## Cu4As4ClF19 in P1
HSE06+D3(BJ) results
remark: not the ground state; doubtful
theoretical widest gap near the Fermi level: 4.081 eV